Simulation summary

monoclinic HfCaGe2O7 (space group C2); DFT-r2SCAN; density 5.40 g/cm³